Computed values

| formula | space group | system | functional | electron affinity [eV] |
|---|---|---|---|---|
| (010) ordered Mg₀.₂₅Cd₀.₇₅S₀.₅Se₀.₅ surface | Cm, no. 8 | 8.4 Å thick film | HSE06@PBE | 3.88 |